CoGeNiSi (Pmm2, no. 25)
functional: DFT-r2SCAN
longest distance from Co to its first shell of neighbours: 2.964 Å